Q: What does DFT-r2SCAN give for the calcium yttrium copper arsenide CaYCuAs2 (space group #160)?
A: The crystallographic density Dx is 5.20 g/cm3, the E_compound − E_competing phases is 24 meV atom⁻¹, the E_coh per atom is 4.44 eV per atom and the DOS at EF is 0.11 per eV per atom.